DFT results

A surface O atom (bonded to Si, and to Si of the adsorbate; 0.4 Å below the adsorbate-free surface's top heavy atom) beside the adsorbed product of the step O-Si(OEt)3* + H2O → O-Si(OH)(OEt)2* + EtOH (earlier: Si(OEt)4 binds at O-H and loses OEt as EtOH) on α-cristobalite SiO2 (101) with silanol number α_OH = 4.9 nm⁻² (single silanols) (θ = 0.61 nm⁻²) was studied in r²SCAN on r²SCAN+rVV10 geometries (remark: the product may have lower forms), where its Bader charge of O (ground state) equals -1.63 e and its Bader charge of O (with the core hole, counting its charge) equals -0.91 e.